Calculated properties

PtBiSe (Pmn21), +2.25% shear strain between [001] and [100] by PBEsol -> density of states N(E) averaged over approximately E$_F$ ± 0.2 eV 0.533 states/eV per atom, strain energy per atom 0.891 meV atom⁻¹, shear component of the stress tensor 0.539 GPa
ordered Sc$_{0.25}$In$_{0.25}$Ga$_{0.5}$N (P4/mmm, #123) by SCAN+rVV10 -> density of states N(E) averaged over approximately E$_F$ ± 0.2 eV 0.065 states/eV per atom
Ni$_2$Co$_4$Al$_3$ (P$\bar{3}$m1, #164) by r2SCAN -> density of states N(E) averaged over approximately E$_F$ ± 0.2 eV 0.596 states/eV per atom, spin polarisation near the Fermi level -47.22 %, modulus of rigidity (Hill average) 70.11 GPa, VRH Young's modulus 185.2 GPa, elastic constant C$_{11}$ 333.4 GPa, elastic constant C$_{12}$ 112.6 GPa
Zr8MnNi (C2/m), -1.5% uniaxial strain along [010] by r2SCAN -> density of states N(E) averaged over approximately E$_F$ ± 0.2 eV 1.077 states/eV per atom, strain energy per atom 1.992 meV atom⁻¹, uniaxial tensile stress (negative in compression) -2.289 GPa
L12 Au$_3$Cu by r2SCAN (remark: doubtful) -> density of states N(E) averaged over approximately E$_F$ ± 0.2 eV 0.320 states/eV per atom
fcc Mo by PBEsol -> density of states N(E) averaged over approximately E$_F$ ± 0.2 eV 1.264 states/eV per atom, Fermi velocity averaged over the Fermi surface 5.586 10⁵ m/s, energy relative to the body-centred cubic (bcc) structure 429.8 meV atom⁻¹
ScZrP$_2$ (P4/mmm, #123) by PBEsol -> density of states N(E) averaged over approximately E$_F$ ± 0.2 eV 0.340 states/eV per atom, Fermi velocity averaged over the Fermi surface 7.018 10⁵ m/s
Gd$_2$MoO$_2$ (I4/mmm, #139), +1% [001] uniaxial strain by r²SCAN-L -> density of states N(E) averaged over approximately E$_F$ ± 0.2 eV 0.448 states/eV per atom, spin polarisation near the Fermi level -65.50 %, largest local magnetic moment (spin contribution) 6.757 μB